First-principles data

W (space group Im-3m), Pt on W's site at the 1/2⟨111⟩ 71° mixed dislocation, Burgers vector 1/2⟨111⟩, line along ⟨111⟩, glide plane (110), one defect per 8.2 Å of line; DFT (PBEsol); distance from Pt to its nearest atom (in the bulk) 2.76 Å; Löwdin charge of Pt (in the bulk) 0.41 e